With DFT (PBEsol), we obtain for SnS (space group Pnma) a longest distance from Sn to its first shell of neighbours of 2.677 Å.